MnGaGe [I4/mmm], (001) surface, 5.7 Å film by DFT-r2SCAN → net moment 1.15 μB/atom